Calculated properties

At the r2SCAN meta-GGA level, a free-standing (101) nanofilm (thickness 2 nm) of Al₃Zr in I4/mmm (D023 structure, 41 atomic layers, both faces Al-terminated and cut 0.49 Å above the next Al layer, 300 K, current along [1-1-1]) (remark: not checked against measurements) shows a width-normalised Sharvin conductance GSh/W of 5.76 G₀/nm, a ballistic conductance normalised to cross-sectional area of 0.223 ×10¹⁵ S/m², a per-area ballistic conductance ratio (G/A)/(G/A)_bulk of 0.714 and a fraction of bulk conductivity at the same constant scattering time of 0.302.

At the PBEsol on rescaled r²SCAN geometries level, a free-standing (0001) nanofilm (thickness 0.65 nm) of Os in P6₃/mmc (3 atomic layers, with 7.7 O atoms/nm² adsorbed in an ordered layer on the top face, 300 K, current along [1-100]) (remark: not checked against measurements) shows a width-normalised Sharvin conductance GSh/W of 9.26 G₀/nm, a ballistic conductance normalised to cross-sectional area of 1.11 ×10¹⁵ S/m², a per-area ballistic conductance ratio (G/A)/(G/A)_bulk of 0.978, a fraction of bulk conductivity at the same constant scattering time of 0.667 and a ballistic conductance relative to the clean film along the same crystal direction of 0.753.

At the PBEsol on rescaled r²SCAN geometries level, a free-standing (100) nanofilm (thickness 0.41 nm) of Ta₂Si in I4/mcm (4 atomic layers, both faces Si-terminated, 300 K, current along [001]) (remark: not checked against measurements) shows a width-normalised Sharvin conductance GSh/W of 4.73 G₀/nm, a ballistic conductance normalised to cross-sectional area of 0.896 ×10¹⁵ S/m², a per-area ballistic conductance ratio (G/A)/(G/A)_bulk of 1.79 and a fraction of bulk conductivity at the same constant scattering time of 1.95.

According to r2SCAN meta-GGA, a free-standing (112̄0) nanofilm (thickness 1.13 nm) of MoP in P6̄m2 (7 atomic layers, with 5.6 H atoms/nm² adsorbed in an ordered layer on the top face, 300 K, current along [1-100]) (remark: not checked against measurements; magnetic here, unlike the bulk, perhaps spuriously; functionals differ widely on its moments) has a width-normalised Sharvin conductance GSh/W of 3.65 G₀/nm, a ballistic conductance normalised to cross-sectional area of 0.250 ×10¹⁵ S/m², a per-area ballistic conductance ratio (G/A)/(G/A)_bulk of 0.421, a fraction of bulk conductivity at the same constant scattering time of 0.199, a majority-spin ballistic conductance fraction G_maj/(G_maj + G_min) of 51 % and a ballistic conductance relative to the clean film along the same crystal direction of 0.840.

According to r2SCAN meta-GGA, a free-standing (112) nanofilm (thickness 0.94 nm) of Al₃Hf in I4/mmm (D022 structure, 4 atomic layers, 300 K, current along [1-10]) (remark: not checked against measurements) has a width-normalised ballistic conductance for a chemical potential shift of -0.2 eV of 4.64 G₀/nm, a width-normalised ballistic conductance for a chemical potential shift of -0.1 eV of 4.91 G₀/nm, a width-normalised ballistic conductance for a chemical potential shift of +0.1 eV of 4.46 G₀/nm and a width-normalised ballistic conductance for a chemical potential shift of +0.2 eV of 4.44 G₀/nm.

According to RPBE on rescaled r²SCAN geometries, a free-standing (100) nanofilm (thickness 1.03 nm) of OsSi in Pm3̄m (7 atomic layers, both faces Si-terminated, 300 K, current along [010]) (remark: not checked against measurements; functionals differ widely on its moments) has a width-normalised ballistic conductance for a chemical potential shift of -0.2 eV of 10.9 G₀/nm, a width-normalised ballistic conductance for a chemical potential shift of -0.1 eV of 11.4 G₀/nm, a width-normalised ballistic conductance for a chemical potential shift of +0.1 eV of 12.2 G₀/nm and a width-normalised ballistic conductance for a chemical potential shift of +0.2 eV of 10.8 G₀/nm.